Calculations on the transition state in the aqueous oxidation of the Ge-H bond of GeH3-H by ClO⁻ (3 further explicit waters, etchant at 1 mol/L, one-step oxidation; at this point: Ge-O forms, H-O forms, Ge-H breaks and O-Cl breaks) with B3LYP-D4/C-PCM yield a Ge–H distance to the leaving group of 1.656 angstrom, an imaginary-mode frequency νi (magnitude) of 656 1/cm, a length of the forming Ge–O bond of 2.868 angstrom and a bond angle between the attacking and departing groups of 12 °.
Calculations on the second transition state in the aqueous cleavage of the Ge-H bond of GeH2(GeH3)-H (a cluster model of germanium) by OH⁻ with N(CH3)4⁺ (3 further explicit waters, etchant at 1 mol/L, its parts already together, direct path with no adduct; at this point: H transfer) with B3LYP-D4/C-PCM yield a Ge–H distance to the leaving group of 3.412 angstrom and an imaginary-mode frequency νi (magnitude) of 1094 1/cm.
With B3LYP-D4/C-PCM, we obtain for the transition state in the aqueous oxidation of the Ge-H bond of Ge(SiH3)3-H (a cluster model of SiGe) by peracetic acid with HF (3 further explicit waters, etchant at 1 mol/L, its parts already together, one-step oxidation; at this point: Ge-O forms, H-O forms, Ge-H breaks and O-O breaks) a Ge–H distance to the leaving group of 1.636 angstrom, an imaginary-mode frequency νi (magnitude) of 778 1/cm, a length of the forming Ge–O bond of 3.016 angstrom and a bond angle between the attacking and departing groups of 9 °.
Calculations on the oxidative addition Ru(C6H6)(g) + GeH4(g) → RuH(C6H6)(GeH3)(g) with ωB97X-D3(BJ) yield a germanium–hydrogen distance across the broken bond in the product of 2.44 angstrom, a Mayer bond order (MBO) of the cleaved Ge–H bond in the product of 0.08, a length of the newly formed Ru–Ge bond in the product of 2.42 angstrom, a Mayer bond order (MBO) of the newly formed Ru–Ge bond in the product of 0.93, a length of the newly formed Ru–H bond in the product of 1.60 angstrom and a Mayer bond order (MBO) of the newly formed Ru–H bond in the product of 0.85.